Computed values

Compound  System  Theory  Remark  Passivation energy relative to free H and F atoms (positive for binding), charge state 0 unchanged [eV]  Binding energy (positive if bound) relative to a free H atom and a free F atom (Fermi level at the VBM of Si0.75Ge0.25) [eV]  Binding energy (positive if bound) relative to a free H atom and a free F atom (Fermi level at mid-gap of Si0.75Ge0.25) [eV]  Binding energy (positive if bound) relative to a free H atom and a free F atom (Fermi level at the CBM of Si0.75Ge0.25) [eV]
regular Si-Si bond with added H and F near the interface of SiO2 on Si0.75Ge0.25(001) strained to Si  located in Si0.75Ge0.25, interface 1 at a distance of 1.6 Å  HISS  one site in one model; its depth differs with its charge; not checked against measurements  6.94  6.94  6.94  6.94